First-principles data

Formula & System & Theory & Remark & Result \\
\hline
F/Ag(111) with 1.2 F atoms nm⁻² adsorbed on the originally clean surface & in-plane supercell area: 0.86 nm2 & r2SCAN+rVV10 & - & average net charge from Bader analysis per added F atom in the fcc hollow position, coordinated by 3 Ag -0.72 e; ⟨d(F–Ag)⟩ for added F with 3-fold Ag coordination in an fcc hollow 2.294 Å \\
initially bare 4H-SiC(11-20), after adsorbing 22.4 H per nm² & 1.07 nm² cell & r2SCAN+rVV10 & a rebuilt layer, which a real surface needn't reach & Q_Bader (mean) of added H bound to 1 C 0.02 e; average H–C bond length of added H bonded to 1 C 1.091 Å \\
clean rutile SnO2(110) surface after O → 2 F exchange at 0.8 O sites per nm² & in-plane supercell area: 1.29 nm2 & r2SCAN+rVV10 & sensitive to the slab's thickness & Q_Bader (mean) of added F bound to 2 Sn -0.75 e; average F–Sn bond length of added F bonded to 2 Sn 2.105 Å \\
GaN(10-10), with one NH2 on each top Ga and one H on each top N, after adsorbing 8.1 HCl per nm² & 0.99 nm² cell & r2SCAN+rVV10 & - & Q_Bader (mean) of added H bound to 1 N 0.46 e; average H–N bond length of added H bonded to 1 N 1.032 Å \\
diamond(100)-(2×1), with one H on each dimer atom, after replacing 4.0 H per nm² by Br & in-plane supercell area: 1.01 nm2 & r2SCAN+rVV10 & - & Q_Bader (mean) of added Br bound to 1 C -0.18 e; average Br–C bond length of added Br bonded to 1 C 1.991 Å \\
bare 2×2-reconstructed Si(111) containing adatoms and rest atoms, following iodine adsorption to 3.9 × 10¹⁴ cm⁻² & in-plane supercell area: 1.53 nm2 & r2SCAN+rVV10 & a rebuilt layer, which a real surface needn't reach & Q_Bader (mean) of added I bound to 1 Si -0.52 e; average I–Si bond length of added I bonded to 1 Si 2.470 Å \\
N/Ru(10-10) with 8.7 N atoms nm⁻² adsorbed on the originally clean surface & in-plane supercell area: 0.92 nm2 & r2SCAN+rVV10 & r2SCAN+rVV10's magnetism here may be an artefact & Q_Bader (mean) of added N bound to 3 Ru -0.87 e; average N–Ru bond length of added N bonded to 3 Ru 1.922 Å \\
restructured C54 TiSi2(001) with 3.8 O nm⁻² adsorbed on the initially bare surface & in-plane supercell area: 1.57 nm2 & r2SCAN+rVV10 & a rebuilt layer, which a real surface needn't reach & mean Bader partial charge of newly added oxygen bonded to 1 silicon and 2 titanium -1.50 e; mean length of the O–Ti bonds of added O bonded to 1 Si and 2 Ti 2.070 Å; mean O–Si interatomic distance for added O bonded to 1 Si and 2 Ti 1.699 Å \\
initially bare α-MoO3(010), after replacing 5.4 O per nm² by S & in-plane supercell area: 1.29 nm2 & r2SCAN+rVV10 & the slab may be too thin & Q_Bader (mean) of added S bound to 1 Mo -0.41 e; average S–Mo bond length of added S bonded to 1 Mo 2.111 Å \\
0.8 O per nm² adsorbed on fully H-capped Ge(111) (one H on every topmost Ge) & in-plane supercell area: 1.25 nm2 & r2SCAN+rVV10 & - & mean Bader partial charge of newly added oxygen bonded to 1 germanium and 1 hydrogen -1.19 e; mean O–Ge interatomic distance for added O bonded to 1 Ge and 1 H 1.804 Å; mean length of the O–H bonds of added O bonded to 1 Ge and 1 H 0.963 Å \\
α-quartz SiO2(0001) with 9.7 F per nm², after adsorbing 4.2 HF per nm² & 1.44 nm² cell & r2SCAN+rVV10 & a rebuilt layer, which a real surface needn't reach & Q_Bader (mean) of added H bound to 1 O 0.65 e; average H–O bond length of added H bonded to 1 O 0.976 Å \\
initially bare Ir(100), after adsorbing 13.6 F per nm² & 1.18 nm² cell & r2SCAN+rVV10 & - & Q_Bader (mean) of added F bound to 1 Ir -0.47 e; average F–Ir bond length of added F bonded to 1 Ir 1.872 Å \\